Calculated properties

r2SCAN run on monoclinic ZrO2 in P21/c, W on Zr's site, net spin 0 μB at charge +2 and 1 μB at charge +1 (remark: from an extrapolated curve; such barriers missed their lab check, and real ones can be far lower) finished: electron capture barrier E_b (classical, CCD, initial charge state q = +2) = 0.31 eV
HSE06-D3//r2SCAN+rVV10 run on N2O-adsorbed α-quartz SiO2 (0001) surface, 9.7 geminal silanol groups/nm², molecular adsorption, coverage 0.70 nm⁻² (remark: the same calculation in r2SCAN+rVV10 missed its lab check) finished: E_ads (negative for stable adsorption) = -0.19 eV
PBEsol run on bare Ru(0001), band of the antisymmetric C-H stretch of CH3 bonded to N (the lower in wavenumber of 2 such; 4 modes per cell) at the reacting site after the step Hf(NMe2)4 → Hf(NMe2)3* + NMe2*, 1.0 nm² cell (remark: such values missed their lab check in r2SCAN+rVV10; the product may have lower forms) finished: intensity-weighted mean harmonic frequency = 2875 1/cm
r2SCAN + T-matrix and Boltzmann transport run on B4 ZnO, vanadium on the Zn site, direction-averaged, q = +3, n_def = 1e20 cm⁻³, carrier-phonon scattering not included (remark: this method missed its lab check on dopants that give free carriers; the defect's scattering is probably a little low) finished: phonon thermal conductivity at 300 K with defect-induced force-constant changes but no mass difference = 26.0 W m-1 K-1
r2SCAN-D4//ωB97X-D3(BJ) run on ZrHF2⁻ + H dissociation channel of electron attachment to an isolated ZrH2F2 molecule (remark: not checked against measurements) finished: thermodynamic energy threshold E_thr at 0 K = 2.20 eV
DD-r2SCAN run on monoclinic HfO2 in P21/c, Fe on Hf's site, net spin 5 μB at charge -1 and 4 μB at charge -2 (remark: the host also self-traps holes; such barriers missed their lab check, and real ones can be far lower) finished: Marcus activation energy for hole capture by the defect in charge state -2 = 2.49 eV
r2SCAN+rVV10 run on Lu-doped wurtzite AlN with Lu on 33.3% of cation sites, (0001) thin film under 0% biaxial strain, one quasirandom Al32Lu16N48 supercell, monodomain state (remark: not checked against measurements) finished: stiffness tensor element c11 = 284 GPa, stiffness tensor element c12 = 139 GPa, stiffness tensor element c13 = 128 GPa, stiffness tensor element c33 = 228 GPa, stiffness tensor element c44 = 89 GPa
r2SCAN+rVV10//rev-vdW-DF2 run on HCOOH(a) → CHOH(a) + O(a) on the Co(0001) facet (remark: not checked against measurements) finished: energy of reaction with all species adsorbed separately = -0.03 eV
LAK on r2SCAN geometries run on InGaZnO4 (amorphous, quench rate = 3 K/ps), O atom (bonded to 1 In and 2 Ga; 3.98 Å from the defect) at an O vacancy (charge +2; the missing O was bonded to 2 In and 2 Ga; nearest metals Ga at 2.0 Å, Ga at 2.3 Å, In at 2.5 Å, In at 2.5 Å and Ga at 3.0 Å) (remark: such values missed their lab check; a learned potential made the glass) finished: ¹⁷O quadrupole coupling C_Q (eQV_zz/h) = 4.75 MHz
r2SCAN run on B replacing Si at the coincidence heterointerface of CoSi(001) in the B20 structure and the Ti-terminated (111) face of TiN, solute at its lowest-energy site, one per 1.15 nm², with TiN strained 1.5% and -2.4% to fit a 6:15 surface-cell match at 0° rotation (remark: an idealized interface, with no sites tried inside the TiN; the host has moments that may be an artifact; the interface was relaxed in a higher electronic state) finished: closest B-Co separation at the solute atom = 1.98 angstrom, closest B-Si separation at the solute atom = 2.30 angstrom, closest B-Ti separation at the solute atom = 2.37 angstrom, atoms-in-molecules (AIM) charge of the B solute atom = -0.45 e, on-site moment of the B solute by Hirshfeld population analysis = 0.00 μB, atomic volume of the B solute (Voronoi) = 9.4 Å³
CCSD(T)//ωB97X-D3(BJ) run on gas-phase dissociative electron attachment e⁻ + tBu → CMe2 + CH3⁻, parent molecule: tert-butyl radical (remark: not checked against measurements; a ground state's spin is unsure) finished: thermodynamic energy threshold E_thr at 0 K = 3.94 eV
r2SCAN ΔSCF run on a-InGaO (In:Ga = 3:1), O atom (neighbours Ga at 1.85 Å (which has 4 O), In at 2.17 Å (5 O), In at 2.23 Å (6 O), In at 2.56 Å (6 O); 2.81 Å from the defect) at interstitial H (charge -1; as H on metal; nearest metals In at 1.9 Å, In at 2.0 Å, Ga at 2.8 Å, Ga at 3.2 Å and In at 3.4 Å) (remark: not checked against measurements; a learned potential made the glass; usually not the lowest form at this charge; without the cell's charged background, about 0.2 eV higher per unit of positive charge) finished: O 1s binding energy relative to the average for oxygen in the defect-free film = -0.02 eV
PBE0-D3(BJ) on r2SCAN+rVV10 geometries run on amorphous SiOCN network in which 11% of the atoms are hydrogen (simulation cell Si40O40N18C10H14), reaction Si-N + H2O → Si-OH + H-N of one molecule with one Si-N bond, at a representative 1.73 Å Si–N bond, attacked Si coordinated by 2 O, 1 N and 1 C, leaving N by 3 Si at 116° and 118° to the bond (remark: the same calculation in r2SCAN+rVV10 missed its lab check on reaction energies; the glass is a bond-switching model; the attacked bond doesn't fully break) finished: energy change on reaction, starting from the free gas and the gas-free glass (negative when favoured) = 0.89 eV
HSE06+rVV10 on r2SCAN+rVV10 geometries run on free-standing h-BN monolayer with one hexagonal ring removed and its 6 rim atoms each terminated with one H, plus one Cs adatom (remark: not checked against measurements) finished: ΔE‡ for passage through the sheet, relative to the landing site = 2.81 eV
LAK run on ZrW2 in Fd-3m, r2SCAN structure finished: average Fermi velocity = 6.94 ×10⁵ m/s
optB88-vdW//r2SCAN+rVV10 run on Co native oxide surface model: wurtzite CoO(0001), 5.7 OH/nm², all bridging, reaction Ru(EtCp)2 → C14H17Ru* + H* (by C-H scission; Ru(EtCp)2 = bis(ethylcyclopentadienyl)ruthenium) at a full inhibitor layer of butanethiol (bound by BuSH + OH* → C4H9S* + H2O; 5.7 per nm²), less one molecule per cell,, lateral cell area: 1.40 nm² (remark: not checked against measurements; from a constrained structure, not a true saddle; this method nearly closes the oxide's gap) finished: saddle-point energy relative to the isolated reactants = 2.52 eV, activation barrier relative to the adsorbed state = 3.33 eV, transition-state destabilization by the inhibitor (positive if raised), inhibited minus uninhibited surface at their respective best sites = 2.55 eV
ωB97X-D3(BJ) run on gaseous AlMe(iPr)⁻, singlet, anion of: isopropyl(methyl)aluminium finished: zero-point energy correction = 3.431 eV
harmonic transition-state theory on r2SCAN+rVV10//rev-vdW-DF2 run on CHCHCHC* → CHCHC* + CH* on Rh(111) (remark: the same calculation in rev-vdW-DF2 missed its lab check on barriers; the slab's lower magnetic state isn't used) finished: log10 of the forward rate constant in s⁻¹ at 200 °C = 3.2, log10 of the forward rate constant in s⁻¹ at 300 °C = 4.9, log10 of the forward rate constant in s⁻¹ at 400 °C = 6.1, log10 of the backward rate constant in site⁻¹ s⁻¹ at 300 °C and unit coverages = 3.6
HSE06 run on BN in F-43m, interstitial Ru (remark: a lower state may be missing; not converged with the cell's size; less sure for a partly filled d or f shell; the host's gap may be too narrow; this method missed its lab check) finished: ε(−/0) − E_v = 4.64 eV, E_c − ε(−/0) = 1.15 eV, ε(2−/−) − E_v = 5.29 eV, E_c − ε(2−/−) = 0.50 eV
binary-encounter-Bethe (BEB) theory on Hartree-Fock orbitals with an ωB97M-V threshold run on gaseous Nb(O)H3, name: trihydridooxoniobium (remark: not checked against measurements; Hartree-Fock's electronic state may differ from DFT's) finished: Maxwellian EII rate coefficient at kT_e = 2 eV = 1.2e-16 m³/s, Maxwellian EII rate coefficient at kT_e = 3 eV = 1.2e-15 m³/s, Maxwellian EII rate coefficient at kT_e = 5 eV = 9e-15 m³/s, Maxwellian EII rate coefficient at kT_e = 10 eV = 4.9e-14 m³/s
HSE06 + Boltzmann transport with a constant mean free path run on Ni3In2S2 in R-3m, No. 166, r2SCAN lattice parameters and atomic positions (remark: not checked against measurements) finished: transverse orbital magnetoresistance Δρ/ρ at Bλ = 100 T nm (averaged over three axes) = 2.3 %, transverse orbital magnetoresistance Δρ/ρ at Bλ = 1000 T nm (averaged over three axes) = 57 %, orbital Δρ/ρ (B ∥ I, three-axis average, Bℓ = 100 T nm) = 1.9 %, orbital Δρ/ρ (B ∥ I, three-axis average, Bℓ = 1000 T nm) = 38 %
transition-state theory on HSE06-D3(BJ)//r2SCAN+rVV10 run on amorphous Si3N4 with 4.3 NH2 and 4.3 NH per nm², reaction N-H* + MoO2Cl2 → N-MoO2Cl* + HCl at a full inhibitor layer of 1,2,4-triazole (bound by triazole + NH2* → C2H2N3* + NH3; 3.4 per nm²), 1.16 nm² cell, gas at 10 Pa (remark: not checked against measurements; its edge-sharing tetrahedra may be unusually reactive; one patch of a glass that a learned potential made; the slab has a lower form; with estimated vibrations) finished: k_B T² d ln k/dT for the reaction from the adsorbed state at 400 °C = 1.74 eV, lg(k/s⁻¹) for the reaction starting from the adsorbed state, 400 °C = 0.2, log10 of the reaction probability at 400 °C = -7.6
HSE06 ΔSCF on r2SCAN geometries run on amorphous oxide with a metal composition of In:Ga:Zn = 10:1:1, In atom (neighbours O at 2.13, 2.16, 2.17, 2.17 and 2.64 Å; H at 1.80 Å; nearest metal In at 3.22 Å; 1.8 Å from the defect) at interstitial H (charge -1; as H on metal; nearest metals In at 1.8 Å, In at 1.8 Å, In at 3.2 Å, In at 3.3 Å and In at 3.5 Å) (remark: not checked against measurements; a learned potential made the glass; usually not the lowest form at this charge; includes a lasting rearrangement of the glass; without the cell's charged background, about 0.2 eV higher per unit of positive charge) finished: In 3d binding energy relative to the average for indium in the defect-free film = 0.00 eV
r2SCAN run on zinc-blende SiC, Mg diffusing interstitially, path: the lowest for long-range travel, charge +2 (remark: not checked against measurements) finished: lowest principal value of the elastic dipole difference, saddle point minus orientation-averaged ground state (positive = expansive) = -11.3 eV, ΔP_2 (ΔP_1 ≤ ΔP_2 ≤ ΔP_3), principal values of the saddle-point elastic dipole minus the orientation-averaged ground-state dipole, positive = expansive = 9.1 eV, largest principal value of the saddle-point elastic dipole tensor relative to the orientationally averaged ground-state dipole tensor (positive for lattice expansion) = 9.1 eV